monoclinic ZrO2, substitutional Al on the Zr site, charge 0, spin 1/2, about C1 symmetry, nucleus: Zr with 7 O at 2.03 to 2.34 Å, 2.34 Å from the atom with the most spin; DD-PBE0 on HSE06 geometries (remark: a lower, rearranged state exists; the isotropic part is numerically unsure by about 3 MHz; the isotropic part lacks core polarization); a_iso(⁹¹Zr): 8.90 MHz
HfZrO4 [Pc, no. 7], O vacancy, polar orthorhombic phase, Hf and Zr in alternate (001) planes, charge +1, spin 1/2, on the O site with 1 Hf and 2 Zr at a mean 2.11 Å, about C1 symmetry, nucleus: Zr with 6 O at 2.01 to 2.25 Å, 3.94 Å from the atom with the most spin; DD-PBE0 on HSE06 geometries (remark: the isotropic part is numerically unsure by about 3 MHz; the isotropic part lacks core polarization); a_iso(⁹¹Zr): -27.7 MHz